DFT results

| Compound | Space group | System | Theory | Result |
|---|---|---|---|---|
| NbO-type tungsten mononitride | - | - | r2SCAN | root-mean-square Fermi velocity 7.15 10⁵ m/s; plasma frequency along a 5.46 eV; plasma frequency along b 5.46 eV; plasma frequency along c 5.46 eV |
| CaZn3O4 | Pmn21 | (120) facet | r2SCAN | surface energy 0.84 J/m² |
| NaMgScWN4 | Pc | - | r2SCAN | volume 14.1 Å³ per atom |
| Sr3NiO4 | Cmcm | - | r2SCAN+rVV10 | shear modulus 36 GPa; Young's modulus 96 GPa |
| perovskite cadmium metastannate | - | temperature: 300, bands: hse06, carriers: electrons, doping: 19 | AMSET (r2SCAN's bands fitted to HSE06's, with spin-orbit coupling) | Seebeck coefficient with 10¹⁹ electrons per cm³ at 300 K by AMSET -101 μV/K; peak power factor with electrons at 300 K by AMSET 2.9 μW/(cm K²); peak power factor with electrons at 300 K by AMSET along the best axis 2.9 μW/(cm K²); ratio of the best axis's peak power factor with electrons at 300 K by AMSET to the worst axis's at that doping 1.0; peak figure of merit with electrons at 300 K for an assumed lattice 0.08 |
| WRu3 | P63/mmc | - | r2SCAN | spin polarisation of the current, negative for the minority spin 0.00 %; lowest plasma frequency of any direction 4.73 eV; highest plasma frequency of any direction 6.41 eV; resistivity times mean free path 7.3 10⁻¹⁶ Ω m²; resistivity times mean free path, along the best axis 5.0 10⁻¹⁶ Ω m²; resistivity times mean free path, along the worst axis 9.7 10⁻¹⁶ Ω m² |
| suredaite (PbSnS3) | - | - | r2SCAN+rVV10 | volume 23.5 Å³ per atom |
| SnGeSi2 | I-42d | - | r2SCAN | formation energy 0.10 eV per atom |
| Ti2ZnO | P63/mmc | - | r2SCAN+rVV10 | shear modulus 92 GPa; Young's modulus 231 GPa |
| Ra2Pd2Au | Cmce | - | PBEsol | shear modulus 18 GPa; Young's modulus 48 GPa |
| K6Na6WO6 | R-3 | - | r2SCAN, from the optical spectrum | plasma energy of the free electrons 1.72 eV |
| Cs2Au3Br | P-3m1 | (11-21) facet | r2SCAN+rVV10 | surface energy 0.50 J/m² |
| Hf2B2C | R-3m | - | r2SCAN | density 11.84 g/cm³; energy above competing phases 34 meV/atom; cohesive energy 7.62 eV/atom; states at Fermi level 0.09 per eV per atom |
| CoIr2Sn3 | Amm2 | - | r2SCAN | formation energy -0.14 eV per atom |
| wurtzite-derived Mg2SbN3 | Cmc21 | - | Meep, on r2SCAN+rVV10 with the gap of HSE06 | wire-grid extinction ratio at 193 nm 27.6 dB; wire-grid transmittance at 193 nm 24 % |
| LaBiO4 | C2/c | - | G0W0 from r2SCAN (with r2SCAN's spin-orbit coupling added) | calculated least direct gap by G0W0 with spin-orbit coupling 3.04 eV; calculated excess of the least direct gap over the band gap by G0W0 with spin-orbit coupling 0.11 eV |